{"formula": "hydrolytic scission of the Si–O linkage of Si(NH2)2(OH)-OSiH3, a molecular model of silicon oxynitride, facilitated by H3PO4 in aqueous medium", "case": "1 M etchant, 3 more waters treated explicitly, associative channel", "xc": "ωB97M-V/C-PCM//B3LYP-D4", "remark": "this method missed its lab check", "Gibbs energy of the eighth intermediate relative to the separated reactants (adduct, 25 °C) [kJ/mol]": -12.3, "Gibbs energy of the ninth transition state relative to the separated reactants (Si-O breaks, 25 °C) [kJ/mol]": 2.5, "Gibbs free energy of the product complex relative to the separated reactants at 25 °C [kJ/mol]": -46.1}